Simulation summary

Crystal, Symmetry, Case, Method, Remark, Result
Ti2GeSi3, C2221, dilute Ga solute, r2SCAN, it replaces Ge; with a chemical potential of 0.0 eV for the replaced atom, dissolution energy from the elemental solute 0.11 eV
monoclinic rubidium thorium molybdenum oxide Rb4ThMo4O16, "C2/c, no. 15", "Mo-on-Th antisite defect (MoTh), defect formation energy minimized over growth conditions", r2SCAN with HSE06 band edges, -, formation energy at the VBM for charge state +2 -3.34 eV; formation energy at the VBM for charge state +1 -1.27 eV; formation energy at the VBM for charge state 0 1.67 eV; formation energy at the VBM for charge state -1 5.53 eV; formation energy at the VBM for charge state -2 10.46 eV
orthorhombic CsOH·2H2O, "Pca2_1, no. 29", "O monovacancy (VO), 4a site at (0.2, 0.19, 0.69)", DD-RSH-CAM, further charges may be stable, (2+/0) thermodynamic transition level above the valence band edge 6.07 eV; (2+/0) thermodynamic transition level below the conduction band edge 3.35 eV
orthorhombic Ga2BaO3S, "Imm2, no. 44", "(110) slab, S termination above GaO, from the bulk band edges", HSE06, -, VBM depth below vacuum 7.5 eV
tetragonal NbO5As, "P4/n, no. 85", Nb-on-As antisite defect (NbAs), r2SCAN with HSE06 band edges, -, number of singly occupied orbitals in the +3 charge state 1; number of singly occupied orbitals in the +2 charge state 0.00; number of singly occupied orbitals in the 0 charge state 0.00
monoclinic KHoC2O6, "C2/c, no. 15", "neutral Ho monovacancy (VHo), Ho-rich conditions", r2SCAN, -, change in total magnetization ΔM (4f moments not counted) 3 μ_B
rhombohedral potassium gold antimonide K3Au3Sb2, "R-3m, no. 166", "Sb monovacancy (VSb), defect formation energy minimized over growth conditions", r2SCAN+rVV10 with HSE06 band edges, -, energy of defect formation with the Fermi level at the gap centre 0.88 eV
hexagonal MgAuGa intermetallic, "P-62m, no. 189", "(11-20) slab, half a layer of Ga termination above 2 Mg", r2SCAN, -, vacuum work function 3.5 eV
orthorhombic zinc gallium oxide ZnGa2O4, "Imma, no. 74", "gallium–zinc anti-site defect pair, charge: 0", r2SCAN, -, formation energy of a pair of neighbouring anti-site defects -0.19 eV
triclinic C22H24N4O4Zn, "P-1, no. 2", "O monovacancy (VO), Wyckoff position 2i (0.12, 0.82, 0.14), chemical potentials set by the decomposition products", r2SCAN+rVV10 with HSE06 band edges, further charges may be stable, energy of defect formation with the Fermi level at the gap centre 1.44 eV
BaLa2Cr2TiO9, Cmmm, "(110) surface, ending in BaO over CrO2, from the bulk band edges", r2SCAN+U, -, electron affinity χ 0.5 eV
Sr3YRhO6, R-3c, "neutral Rh vacancy, Rh-rich", r2SCAN, -, defect formation enthalpy ΔHf 3.4 eV
orthorhombic lithium iridium boride LiIrB, "Fddd, no. 70", "(001) slab, half a layer of Li termination above Ir", r2SCAN, -, γ_surf 2.2 J/m^2
CuAu-I ordered InGaAs2, P-4m2, "Si on In's site next to Te on As's site, an ordered alloy", HSE06, -, "binding energy of the complex (EF at the VBM, energy cost of separating the pair) -0.44 eV; binding energy of the complex (EF at midgap, energy cost of separating the pair) -0.44 eV; binding energy of the complex (EF at the CBM, energy cost of separating the pair) -0.44 eV; binding energy of the complex (neutral pair from neutral constituents, energy cost of separating the pair) -0.44 eV"
orthorhombic Mn3B2O6, "Pnnm, no. 58", -, r2SCAN+U, -, dNN(B–O) 1.37 Å; dNN(Mn–O) 2.14 Å
PbSb2O6-type SrSb2O6, "P-31m, no. 162", "antimony–strontium anti-site defect pair, charge: 0", r2SCAN, -, formation energy of a pair of neighbouring anti-site defects 8.92 eV
tetragonal magnesium cobalt silicide MgCo2Si, "P4/mmm, no. 123", "(100) slab, half a layer of Co termination above MgSi", r2SCAN, -, local magnetic moment of the topmost Co atoms 1.50 μ_B
half-Heusler NiScSb, "F-43m, no. 216", "substitutional Te impurity at the Sb site (TeSb), defect formation energy minimized over growth conditions", r2SCAN with HSE06 band edges, -, energy of defect formation with the Fermi level at the gap centre 0.23 eV
HgxMg1−xS (x = 0.109), "F-43m, no. 216", random substitutional alloy, r2SCAN+rVV10, -, cell volume per atom 23 A^3/atom
K2CuCl4·2H2O, P42/mnm, "(100) surface, ending in 2 Cl over 2 H, from the bulk band edges", r2SCAN, -, electron affinity χ 6.3 eV
monoclinic InBiTeS2, "P2_1/m, no. 11", substitutional Ni impurity at the In site (NiIn), r2SCAN+rVV10 with HSE06 band edges, further charges may be stable, (3+/+) thermodynamic transition level above the valence band edge 0.25 eV; (3+/+) thermodynamic transition level below the conduction band edge 1.36 eV; (+/-) thermodynamic transition level above the valence band edge 0.85 eV; (+/-) thermodynamic transition level below the conduction band edge 0.76 eV; (-/2-) thermodynamic transition level above the valence band edge 1.58 eV; (-/2-) thermodynamic transition level below the conduction band edge 0.03 eV
monoclinic zirconium cobalt nitride Zr8Co2N, "C2/m, no. 12", "(100) slab, Zr termination above N and, on the other side, Zr termination above Zr and Co", r2SCAN, -, mean E_surf 1.76 J/m^2; average isotropic surface stress (positive = tensile) 1.0 N/m
monoclinic ordered Ga0.25Al0.75N, "Pm, no. 6", "N monovacancy (VN), 1a site at (0.88, 0, 0.34)", r2SCAN with HSE06 band edges, further charges may be stable, (0/-) thermodynamic transition level above the valence band edge 4.47 eV; (0/-) thermodynamic transition level below the conduction band edge 0.46 eV
corundum Al2O3, -, "H hopping between interstitial positions, 1- charge state", r2SCAN, this method missed its lab check, 3D migration barrier 1.46 eV